{"formula": "CuNb4RuW2", "sg": "R-3m", "xc": "HSE06 hybrid DFT", "volume [Å³ per atom]": 16}
{"formula": "Ca3Cu2Be2P4", "sg": "P-3m1", "xc": "PET-OMAD-S (machine-learned potential)", "volume [Å³ per atom]": 17}
{"formula": "NbPdSi", "sg": "Pnma", "case": "(001) biaxial strain, ε = +1%", "xc": "HSE06 hybrid DFT", "density of states within about 0.4 eV of the Fermi level [states/eV per atom]": 0.415, "energy relative to the unstrained cell [meV/atom]": 2.820, "mean in-plane stress, positive in tension [GPa]": 3.177}
{"formula": "Cd5MgSe6", "sg": "C222", "xc": "DFT (PBEsol)", "hole mass (harmonic mean over directions) [m_e]": 0.205}
{"formula": "Bi2HgSn", "sg": "Pmmn", "xc": "MACE-MPA-0 (machine-learned potential)", "formation energy [eV per atom]": 0.1}
{"formula": "BaCaN4", "sg": "C2", "case": "+1.5% shear strain between [001] and [010]", "xc": "OFR2", "density of states within about 0.2 eV of the Fermi level [states/eV per atom]": 0.459}
{"formula": "Nb5Pt3", "sg": "P-4m2", "xc": "r2SCAN meta-GGA", "formation energy [eV per atom]": -0.5}
{"formula": "Br2NaO4Sb3", "sg": "Amm2", "xc": "r2SCAN meta-GGA", "volume [Å³ per atom]": 18}
{"formula": "InLaO6Pt", "sg": "P312", "xc": "MACE-MPA-0 (machine-learned potential)", "elastic constant C44 [GPa]": 37.30, "Poisson's ratio (Hill average)": 0.359, "longitudinal speed of sound in a polycrystal [km/s]": 4.612, "transverse speed of sound in a polycrystal [km/s]": 2.161, "elastic Debye temperature [K]": 295.5}
{"formula": "Cd2PbSSe2", "sg": "Cm", "case": "constrained to the HgCd2SSe2 lattice", "xc": "r2SCAN meta-GGA", "hole mass (harmonic mean over directions) [m_e]": 0.899}
{"formula": "MoRu6", "sg": "C2/m", "case": "-1.6% biaxial strain in the (001) plane", "xc": "r2SCAN meta-GGA", "volume [Å³ per atom]": 14}
{"formula": "CsMoO6Se", "sg": "P312", "case": "constrained to the CsMoTeO6 lattice", "xc": "HSE06 hybrid DFT", "density of states within about 0.2 eV of the Fermi level [states/eV per atom]": 0.124}
{"formula": "Mg8SSe7", "sg": "P3m1", "case": "-3% biaxial strain in the (0001) plane", "xc": "GW (G₀W₀@PBEsol)", "calculated smallest direct gap [eV]": 4.014}
{"formula": "Al5Ni2Rh2Si3", "sg": "Fmm2", "xc": "DFT-LDA", "remark": "doubtful: it includes the strain energy of another functional's geometry", "formation energy [eV per atom]": -0.6}
{"formula": "SnZrSe2Te2", "sg": "Cm", "case": "-3.6% biaxial strain in the (100) plane, other dimensions held", "xc": "MS1", "density of states within about 0.2 eV of the Fermi level [states/eV per atom]": 0.246}
{"formula": "C20H24N4O10", "sg": "P-1", "xc": "HSE06+D3", "calculated smallest direct gap [eV]": 3.047}